Simulation summary

Ba(OH)I·4H2O (space group P-1) by GW (G0W0 from r²SCAN) => calculated bandgap energy 6.38 eV
IF3 (space group Pnma) by HSE06 => calculated bandgap energy 3.59 eV
BH3Se (space group Pmc21) by HSE06 => calculated bandgap energy 5.51 eV
Cs3Rb3CaCl8 (space group R-3m) by HSE06 => calculated bandgap energy 6.21 eV
C8H9F8N4NiP (space group P4/nmm) by r²SCAN+rVV10 => calculated bandgap energy 2.16 eV
C10H6Br4Cl2HgN2 (space group P-4b2) by HSE06 => calculated bandgap energy 4.18 eV
Ta4MoS8 (space group P-3m1) by HSE06 => calculated bandgap energy 0.00 eV
TlScGeCl6 (space group P312) by r²SCAN+rVV10 => calculated bandgap energy 3.20 eV
Tl2PbCeSe4 (space group P2/m) by HSE06 => calculated bandgap energy 0.66 eV
MgZn6V12O24 (space group P1) by r²SCAN+U => calculated bandgap energy 0.90 eV
LaNi4Si2 (space group I4/mcm) by r2SCAN => calculated bandgap energy 0.00 eV
KMn(CO3)(PO4) (space group P21) by HSE06 => calculated bandgap energy 3.48 eV